DFT results

We ran r2SCAN meta-GGA on HfPdGeSi [Pmn21] and found that its heat of formation is -0.4 eV per atom.
We ran r2SCAN-L on C3 In4 [R-3m, rhombohedral] and found that its heat of formation is 0.8 eV per atom.